Computed values

[hybrid DFT (HSE06)] PbCd3Se3S (Cm) (remark: doubtful: it includes the strain energy of another functional's geometry): alloy formation enthalpy from the I-42m parent compounds PbCd3Se4 and PbCd3S4 = 0.396 meV per atom